| formula | case | theory | remark | ΔG_IM4 relative to the sum of the isolated reactants (adduct, T = 25 °C) [kJ/mol] | relative free energy ΔG of the adduct IM5 at 25 °C (separated reactants taken as zero) [kJ/mol] |
|---|---|---|---|---|---|
| Si-N bond breaking in silicon nitride (modeled by the cluster Si(NHSiH3)2F-NHSiH3) by an aqueous etchant of HF plus H3PO4 | associative reaction path, 1 M etchant as a preformed complex, 3 added explicit waters | LC-ωPBE-D3(BJ)/SMD//B3LYP-D4 | this method missed its lab check | -6.5 | -53.9 |